First-principles data

PET-MAD-S 1.6 (machine-learned potential) gives a neutral Sn vacancy in Ge7Sn (P3m1) (under +3% of biaxial strain in the (0001) plane, 32-atom cell, Sn-rich) a defect formation energy of 3.1 eV.
PBE predicts that a neutral vacancy on the carbon sublattice (next to 3 Al and 3 Hf) in Hf2Al4C5 (R-3m, rhombohedral) (33-atom cell, from the pure elements) has a defect formation energy of 1.1 eV.
PET-OMAD-S (machine-learned potential) predicts that neutral antisite gallium on the gold sublattice (next to 8 Ga) in AlGa7Au4 (Amm2, orthorhombic) (24-atom cell, from the pure elements) has a defect formation energy of 0.8 eV.
PBE predicts that neutral antisite lithium on the gold sublattice in AuLi3 (Fm-3m, cubic) (32-atom cell, Au-rich) (remark: doubtful: it includes the strain energy of another functional's geometry) has a defect formation energy of 2.4 eV.
r2SCAN+rVV10 gives a neutral interstitial lithium atom in 2H-WSe2 (P63/mmc, hexagonal) (under +1% of biaxial strain in the (0001) plane, 24-atom cell, Se-rich) (remark: doubtful: it includes the strain energy of another functional's geometry) a defect formation energy of 0.1 eV.
PBEsol predicts that neutral antisite bismuth on the selenium sublattice in a sheet of BiSbSeTe2 (20-atom cell, from the pure elements) has a defect formation energy of 1.9 eV.
r2SCAN predicts that a neutral vacancy on the aluminum sublattice (site 2 of 2) in GaAl2InO6 (R3, rhombohedral) (40-atom cell, from the pure elements) has a defect formation energy of 12.7 eV.
MACE-MPA-0 (machine-learned potential) predicts that a neutral vacancy on the carbon sublattice in rock-salt NbC (Fm-3m, cubic) (54-atom cell, C-rich) has a defect formation energy of -0.2 eV.
PET-OMAD-S (machine-learned potential) predicts that a neutral vacancy on the niobium sublattice (site 2 of 2) in SnNb3S8 (Imm2, orthorhombic) (24-atom cell, from the pure elements) (remark: doubtful: it includes the strain energy of another functional's geometry) has a defect formation energy of 3.6 eV.
LDA predicts that a neutral vacancy on the sulfur sublattice (site 1 of 3) in Cd2SSe (Cm, monoclinic) (36-atom cell, from the pure elements) (remark: doubtful: it includes the strain energy of another functional's geometry) has a defect formation energy of 3.3 eV.
r2SCAN gives a neutral lanthanum interstitial in Chevrel-phase Mo6LaS8 (30-atom cell, from the pure elements) a defect formation energy of -0.2 eV.
r2SCAN gives a neutral Bi vacancy in Li3Bi (P63/mmc) (24-atom cell, Li-rich) (remark: doubtful: it includes the strain energy of another functional's geometry) a defect formation energy of 0.9 eV.
rev-vdW-DF2 gives a neutral interstitial boron atom in WC-type TaAs (36-atom cell, As-rich) (remark: doubtful: it includes the strain energy of another functional's geometry) a defect formation energy of 2.4 eV.
revPBE+D3(BJ) gives a neutral Br vacancy in KNaBr2F8 (I422) (24-atom cell, from the pure elements) (remark: doubtful: it includes the strain energy of another functional's geometry) a defect formation energy of 4.3 eV.
PET-MAD-S 1.6+D3(BJ) (machine-learned potential) predicts that a neutral Se-on-Sb antisite (site 3 of 3) in InSb3Se3Te3 (P1) (30-atom cell, from the pure elements) has a defect formation energy of 1.2 eV.
SevenNet-0 (machine-learned potential) predicts that neutral antisite silicon on the carbon sublattice (site 4 of 5) in Hf2Si3C5 (P3m1, trigonal) (30-atom cell, from the pure elements) has a defect formation energy of 1.5 eV.
r2SCAN predicts that a neutral vacancy on the ytterbium sublattice in YbSi (Cmcm, orthorhombic) (32-atom cell, Si-rich) has a defect formation energy of 1.2 eV.
PBE predicts that a neutral vacancy on the scandium sublattice in InScN2 (R-3m, rhombohedral) (32-atom cell, from the pure elements) has a defect formation energy of 8.9 eV.
PBEsol predicts that a neutral vacancy on the titanium sublattice (site 1 of 2) in Ti2WNbO8 (Pm, monoclinic) (24-atom cell, from the pure elements) (remark: doubtful: it includes the strain energy of another functional's geometry) has a defect formation energy of 5.5 eV.
PET-OMat-S (machine-learned potential) predicts that neutral antisite aluminum on the arsenic sublattice in Al2PAs (P-4m2, tetragonal) (32-atom cell, from the pure elements) has a defect formation energy of 3.6 eV.
PBEsol+D3(BJ) gives a neutral vacancy on the oxygen sublattice (site 2 of 6) in Zn5CaO6 (P3m1, trigonal) (36-atom cell, from the pure elements) (remark: doubtful: it includes the strain energy of another functional's geometry) a defect formation energy of 4.7 eV.
PBE gives a neutral vacancy on the indium sublattice in zinc-blende InN (32-atom cell, N-rich) (remark: doubtful: it includes the strain energy of another functional's geometry) a defect formation energy of 5.9 eV.
MACE-MPA-0 (machine-learned potential) gives a neutral O interstitial in CuIn2O4 (Fd-3m) (28-atom cell, from the pure elements) a defect formation energy of 1.4 eV.
RPBE predicts that neutral antisite tin on the germanium sublattice (next to 1 Si and 3 Sn) in Sn2GeSi (P3m1, trigonal) (32-atom cell, from the pure elements) (remark: doubtful: it includes the strain energy of another functional's geometry) has a defect formation energy of 0.5 eV.
PET-OMat-S (machine-learned potential) gives a neutral C vacancy (site 4 of 5) in TiHf3NbC5 (Cm) (30-atom cell, from the pure elements) a defect formation energy of 1.0 eV.
r2SCAN gives a neutral vacancy on the oxygen sublattice in HfCdO3 (R3c, rhombohedral) (70-atom cell, from the pure elements) (remark: doubtful: it includes the strain energy of another functional's geometry) a defect formation energy of 5.1 eV.
r2SCAN+rVV10 predicts that neutral antisite carbon on the cobalt sublattice in CoC2N2S2 (C2/m, monoclinic) (28-atom cell, from the pure elements) (remark: doubtful) has a defect formation energy of 5.2 eV.
MACE-MPA-0 (machine-learned potential) gives a neutral Te vacancy (next to 3 As and 3 Ge) in Ge2SbAsTe5 (P3m1) (36-atom cell, from the pure elements) (remark: doubtful: it includes the strain energy of another functional's geometry) a defect formation energy of 1.6 eV.
LDA predicts that a neutral Si vacancy (site 2 of 5) in SnGeSi14 (P-42m) (32-atom cell, from the pure elements) has a defect formation energy of 2.9 eV.
SevenNet-l3i5 (machine-learned potential) predicts that a neutral vacancy on the carbon sublattice in LuYB4C4 (P4/m, tetragonal) (40-atom cell, from the pure elements) (remark: doubtful) has a defect formation energy of 1.9 eV.
PET-OMAD-S+D3(BJ) (machine-learned potential) gives a neutral Ge-on-Se antisite (next to 1 Ge and 2 Sn) in Sn2GeSe6 (C2/m) (27-atom cell, from the pure elements) a defect formation energy of 0.6 eV.
MACE-MPA-0 (machine-learned potential) gives a neutral vacancy on the sulfur sublattice (site 2 of 2) in 4H-ZnS (32-atom cell, S-rich) a defect formation energy of 3.8 eV.